Relaxed structures from a DFT study of the reaction H2* → 2 H* on Al/Ni-terminated NiAl(110) precovered with 8.5 CH3 per nm²

They can include metastable forms and reference structures, such as a clean host or a free molecule. Learned potentials proposed many of the starting structures, and made any amorphous part.

A slab (Al32C8H24Ni32), relaxed in rev-vdW-DF2 with the first 32 atoms held:
96
Lattice="9.9787 0 0 -3.3262 9.408 0 0 0 25" pbc="T T F"
Ni 0 0 6
Al 2.495 0 6
Ni 4.989 0 6
Al 7.484 0 6
Al -0.832 2.352 6
Ni 1.663 2.352 6
Al 4.158 2.352 6
Ni 6.652 2.352 6
Ni -1.663 4.704 6
Al 0.832 4.704 6
Ni 3.326 4.704 6
Al 5.821 4.704 6
Al -2.495 7.056 6
Ni 0 7.056 6
Al 2.495 7.056 6
Ni 4.989 7.056 6
Al 0.832 1.176 8.037
Ni 3.326 1.176 8.037
Al 5.821 1.176 8.037
Ni 8.316 1.176 8.037
Ni 0 3.528 8.037
Al 2.495 3.528 8.037
Ni 4.989 3.528 8.037
Al 7.484 3.528 8.037
Al -0.832 5.88 8.037
Ni 1.663 5.88 8.037
Al 4.158 5.88 8.037
Ni 6.653 5.88 8.037
Ni -1.663 8.232 8.037
Al 0.832 8.232 8.037
Ni 3.326 8.232 8.037
Al 5.821 8.232 8.037
Al -0.817 2.342 9.964
Al 5.835 4.694 9.964
Al 2.509 7.047 9.964
Al -0.817 9.399 9.964
Ni 5.024 0.013 10.096
Al 4.173 2.342 10.105
Ni 6.653 2.316 10.097
Ni 1.697 2.365 10.096
Ni -1.629 4.716 10.097
Al 0.846 4.694 10.106
Ni 3.326 4.669 10.097
Al -2.48 7.046 10.107
Ni 0 7.021 10.097
Ni 5.024 7.069 10.096
Al 4.173 9.398 10.106
Ni 6.653 9.373 10.097
Ni 3.236 1.109 11.941
Ni 8.351 1.286 11.941
Ni -0.092 3.459 11.941
Ni 5.024 3.638 11.941
Ni 6.561 5.811 11.941
Ni 1.698 5.991 11.941
Ni 3.235 8.164 11.941
Ni -1.627 8.343 11.941
Al 0.801 1.2 12.009
Al 7.453 3.551 12.009
Al 4.127 5.903 12.008
Al 0.801 8.256 12.009
Al 5.827 1.173 12.309
Al 2.5 3.525 12.309
Al -0.825 5.877 12.309
Al 5.828 8.229 12.308
C -0.34 2.008 13.656
C 6.311 4.36 13.655
C 2.987 6.713 13.655
C -0.338 9.066 13.656
H 3.054 0.706 14.013
H 8.672 1.598 14.014
H -0.277 3.055 14.014
H 5.344 3.953 14.013
H 6.377 5.408 14.013
H 2.02 6.305 14.014
H 3.051 7.761 14.012
H -1.304 8.659 14.015
H 0.431 1.463 14.239
H 7.081 3.813 14.238
H 3.757 6.168 14.238
H 0.433 8.52 14.238
C 5.814 1.187 14.359
C 2.484 3.539 14.359
C -0.842 5.891 14.359
C 5.814 8.241 14.359
H 5.719 0.172 14.777
H 6.742 1.611 14.773
H 4.976 1.784 14.752
H 2.39 2.524 14.776
H 3.41 3.966 14.774
H 1.643 4.134 14.75
H -0.951 4.878 14.775
H 0.091 6.303 14.774
H -1.674 6.499 14.75
H 5.718 7.225 14.774
H 6.742 8.664 14.773
H 4.975 8.837 14.751
